cubic KCsSiF6 (F-43m) by DFT-LDA → theoretical bandgap 7.35 eV
AlMn2Si, slab cut parallel to the (100) plane, roughly 8 angstroms thick, using the ordered phase's crystallographic axes, outermost aluminum atoms replaced by indium by HSE → theoretical bandgap 0.00 eV
monoclinic CrAgO3F (C2/m), phosphorus at the oxygen position (P_O) (1-fold site), 1 out of 12 by DFT-LDA → total spin magnetic moment of the cell 1 Bohr magnetons, largest on-site spin moment 0.612 Bohr magnetons
Ti4RuPd (P4/mmm), (101) surface, 5.8 Å film by WC (remark: doubtful: it includes the strain energy of another functional's geometry) → surface energy γ 2.57 J/m2
hexagonal AlAg2 (P-62m), neutral aluminum vacancy (V_Al) (site 2 of 2), 27-site supercell, μ_Al at the Al-rich limit by HSE (remark: doubtful: it includes the strain energy of another functional's geometry) → E_form 0.32 eV
Hf2Sn2S5Se3 (P3m1), neutral S vacancy (site 5 of 5), 48-atom cell, from the pure elements by r2SCAN+D3(BJ) → E_form 4.65 eV
tetragonal AlGaAu2Ca(100) (I-4m2), 8.3 Å thick film by AM05 (remark: doubtful: it includes the strain energy of another functional's geometry) → surface energy γ 1.12 J/m2
rhombohedral Ga2In3P4Sb(11-20) (R3m), 8.2 Å thick film by PBEsol+D3 → conduction band minimum below the vacuum level 3.85 eV
Zr3TiSe8 (P-3m1) by DFT-LDA → theoretical bandgap 0.00 eV
tetragonal NiBa2O4(001) (I4/mmm), 12.9 Å thick film by r2SCAN+rVV10 → vacuum work function 3.19 eV
tetragonal ZnYSbO (P4/nmm) by GGA-PBEsol → elastic stiffness c33 104.4 GPa, elastic stiffness c44 10.46 GPa, VRH Poisson's ratio 0.344
TiSn2PtSe8 (P1), neutral Se interstitial, 24-atom cell, from the pure elements by HSE (remark: doubtful: it includes the strain energy of another functional's geometry) → E_form 1.06 eV
CrNbCN (R3m), neutral Nb-on-Cr antisite, 28-atom cell by PBEsol+DMFT → largest persistent d-electron local moment in the paramagnet 1.406 Bohr magnetons, highest instantaneous on-site magnetic moment of the d electrons 2.288 Bohr magnetons
orthorhombic Co3Mo(100) (Pmmn), 8.0 Å thick film by SevenNet-0 (machine-learned potential) → surface energy γ 2.41 J/m2
tetragonal AuKC2(110) (P4/mmm), 12.0 Å thick film by HSE12 (remark: doubtful: it includes the strain energy of another functional's geometry) → surface energy γ 0.14 J/m2
tetragonal Cu4Ni (I4/mmm) by PET-OMat-S (machine-learned potential) (remark: without LO-TO splitting) → highest-frequency Γ mode without LO–TO splitting 265 1/cm
ThFe2Ge2 (I4/mmm), neutral Th vacancy, 25-atom cell by AM05 → N(E) within ~0.4 eV of E_F 0.962 states/eV per atom
tetragonal Pd2La3Si2N3 (I4/mmm) by r2SCAN+SOC → N(E) within ~0.2 eV of E_F 0.374 states/eV per atom
rhombohedral WNb2Hf2C5 (R3m), silicon at the carbon position (Si_C) (next to 6 Hf), 1 out of 20 by MS1 (remark: doubtful: it includes the strain energy of another functional's geometry) → ΔE_sub 4.03 eV
trigonal Nb4Ba5O15 (P-3m1), ruthenium at the niobium position (Ru_Nb) (6-fold site), 1 out of 4 by GGA-PBEsol → total spin magnetic moment of the cell 3 Bohr magnetons, largest on-site spin moment 1.528 Bohr magnetons
Ba2Fe2OS2F2 (I4/mmm), neutral S vacancy, 36-atom cell by WC → N(E) within ~0.4 eV of E_F 0.277 states/eV per atom, electron spin polarization in an energy window around E_F -83.17 %, total spin magnetic moment of the cell 30 Bohr magnetons, largest on-site spin moment 3.347 Bohr magnetons
Ti2Nb2Mo2CoCu (P-4m2) by HSE (remark: doubtful: it includes the strain energy of another functional's geometry) → TiNbMoCo–TiNbMoCu mixing energy (F-43m endmembers as reference) -67.61 meV atom⁻¹
monoclinic Al3CuAg4(110) (P2/m), 9.8 Å thick film by GGA-PBEsol → N(E) within ~0.2 eV of E_F 0.294 states/eV per atom
orthorhombic Al4PtCa (Cmcm) by r²SCAN → heat of formation -0.67 eV per atom